Simulation summary

Formula & Symmetry & Functional & Remark & Formation energy from the elements [eV per atom] \\
\hline
PuRu2 & Fd-3m & optB86b-vdW & doubtful: it includes the strain energy of another functional's geometry & -0.23 \\
tetragonal WNi$_{2}$ & I4/mmm & PET-OMat-S (machine-learned potential) & - & -0.02 \\
monoclinic Sc$_{6}$YGaN$_{8}$ & C2 & DFT-LDA & doubtful: it includes the strain energy of another functional's geometry & -2.04 \\
hexagonal HgBeP & P6$_{3}$/mmc & DFT (PBEsol) & - & 0.08 \\